Computed values

With PET-OMat-S (machine-learned potential), we obtain for the (001) surface plane of Ag₂Ni₃Sn₂ in C2/m, monoclinic (t_film = 15.2 Å) a surface energy of 1.01 J/m².
With DFT (PBE), we obtain for CdPbSSe in R3m, rhombohedral a lowest optical phonon at the zone centre (negative if imaginary) of 53.58 cm⁻¹.
With DFT (PBEsol), we obtain for the (101̄0) surface plane of N₃NbTa₂ in P6̄2m, hexagonal (t_film = 9.0 Å) a work function of 4.71 eV.
With DFT (PBEsol), we obtain for the (100) surface of orthorhombic PtSi in Pnma (11.3 Å film) a work function of 5.04 eV. Experiment gives PtSi (Pnma) a work function of 4.97 eV.